Computed values

r2SCAN+rVV10 gives the reaction OH(surface) + 1/2 Cl2(g) → Cl(surface) + 1/2 O2(g) + 1/2 H2(g) on α-cristobalite SiO₂(101) with 4.9 single silanols per nm², in which 3.7 OH per nm² have been replaced by Cl (surface area of 1.63 nm² per cell) (remark: not checked against measurements) a mean energy change of the reaction on going from zero to this coverage of 1.71 eV.
r2SCAN meta-GGA predicts that an O atom (neighbours Ga at 1.87 Å (which has 4 O), Zn at 1.97 Å (4 O), In at 2.08 Å (4 O), Zn at 2.37 Å (5 O); 5.29 Å from the defect) at an O vacancy holding one H (charge 0; as H on metal; the missing O was bonded to 2 Ga and 1 Zn; nearest metals Ga at 1.9 Å, Zn at 1.9 Å, Ga at 2.5 Å, Ga at 3.2 Å and In at 3.4 Å) in non-crystalline In–Ga–Zn oxide with [In]:[Ga]:[Zn] = 1:3:2 (remark: not checked against measurements; a learned potential made the glass; this form is never the stable one in HSE06) has a ¹⁷O a_iso of -67.4 MHz, a smallest-magnitude ¹⁷O A-tensor principal component of -53.4 MHz, a ¹⁷O hyperfine tensor eigenvalue of second-largest magnitude of -53.9 MHz and a principal ¹⁷O hyperfine coupling constant of largest magnitude of -95.0 MHz.
r2SCAN+rVV10 gives a single Co adatom on Cu(111) a dTS(ad–Cu), shortest, lowest-barrier hop of 2.32 angstrom, a height above the topmost atom of the clean surface at the saddle point of the lowest-barrier hop of 1.81 angstrom, a QTAIM (Bader) charge at the saddle point of the lowest-barrier hop of 0.20 e and a magnitude of the Hirshfeld atomic spin population N↑ − N↓ of the adatom at the easiest hop's saddle point of 2.13 μ_B.
rev-vdW-DF2 predicts that Sc on W's site in free-standing monolayer 2H-WSe2 (remark: not checked against measurements) has a defect formation energy in the neutral charge state, with chemical potentials set by hcp Sc and bcc W of -0.41 eV.
ωB97M-V/SMD//B3LYP-D4 gives the aqueous cleavage of the Ge-O bond of Ge(OH)3-OSiH3 (a cluster model of SiGe's oxide) by acetic acid (associative attack at 1 molar etchant, with 3 more water molecules included explicitly) (remark: this method missed its lab check; in ωB97M-V/SMD it lies below a neighboring minimum, so is no barrier from that side) a ΔG at 25 °C from the separated reactants to the first transition state (Ge–O bond formation with hydrogen transfer) of 37.3 kJ/mol.
DD-r2SCAN predicts that V_{Si} in orthorhombic disilicon dinitride oxide in Cmc2₁ (total magnetization (μB): 1 for q = -1, 0 for q = -2, metastable minimum for q = -1) (remark: one charge is never the lowest (negative U); such values missed their lab check) has an emission linewidth at 0 K for electron capture by the -1 charge state of 0.72 eV and a full width at half maximum of the emission band at 0 K for hole capture at charge -2 of 0.69 eV.
RPBE//r2SCAN+rVV10 predicts that the reaction MoO2Cl2 → MoO2Cl* + Cl* (dissociative adsorption) on unpassivated a-InGaZnO₄ surface (in-plane supercell area of 1.16 nm²) (remark: r2SCAN+rVV10 missed its lab check on barriers; one patch of a glass that a learned potential made) has an energy barrier relative to the adsorbed reactants of 0.48 eV, a barrier height measured from the separated reactants of -0.38 eV and a backward energy barrier of 0.38 eV.
r2SCAN+rVV10 gives a surface Al atom (bonded to 3 O, and to N of the adsorbate; 0.4 Å above the adsorbate-free surface's top heavy atom) beside intact adsorbed trisilylamine on pristine α-Al₂O₃(0001) (surface coverage 0.73 nm⁻²) (remark: at best metastable, as a reacted form is lower) a minimum bond distance r_min(Al–O) of 1.70 angstrom, a maximum bond distance r_max(Al–O) of 1.85 angstrom and an Al(surface)-N(adsorbate) bond distance of 1.89 angstrom.
r2SCAN+rVV10 gives one Kr atom in amorphous organosilicate dielectric (SiCOH) with a CH₂ bridge fraction of 0.25 (model composition Si₃₂C₁₆O₄₈H₃₂) (transition state at the bottleneck of one simulation cell, in a ring of 10 Si, 3 C and 7 O atoms, centered 1.6 Å from the nearest atom of the unperturbed glass, shortest contact Kr–H 2.42 Å) (remark: the glass is a bond-switching model) a Kr Bader charge of 0.01 e, a largest atomic displacement u_max (glass atoms only) of 1.29 angstrom and a deformation energy of the glass of 0.89 eV.
TASK on r2SCAN geometries predicts that the P-4m2 phase of Si₃Ge with arsenic substituted for 0.694% of its silicon atoms (2.5×10²⁰ dopants per cm³) (ordered alloy, periodic array of neutral dopants, site beside 2 Si and 2 Ge, at the undoped r2SCAN lattice, site symmetry mm2, no spin-orbit coupling) (remark: not checked against measurements; another form is close in energy, and other methods may prefer it) has a cell volume times rms matrix element of the dopant potential between conduction states separated by 0.38 Å⁻¹ and lying 0.18 eV from the band edge of 56 eV Å³.
rev-vdW-DF2 with HSE06 band edges predicts that La_{Ti} in tausonite (STO) (chemical potentials referenced to the elemental phases) (remark: not converged with the cell's size; not checked against measurements) has a midgap formation energy of 4.20 eV and a most stable charge state with the Fermi level at midgap of -1 e.
rev-vdW-DF2 predicts that one In atom replacing one Al atom 1.1 Å under the Al-terminated (110) face of Al₃Ti has a vertical position of In above the clean surface's outermost atoms of -0.82 angstrom, an off-site displacement of In of 0.29 angstrom, a distance between In and the closest Ti atom of 2.77 angstrom, a distance between In and the closest Al atom of 2.79 angstrom, an In Bader charge of -0.80 e and a maximal displacement magnitude among host atoms of 0.13 angstrom.